crystal; symmetry; system; theory; electronic DOS in a window of about ±0.2 eV centered on the Fermi energy [states/eV per atom]
W2AlN3; #71; pressure: 12 GPa; PBE; 0.248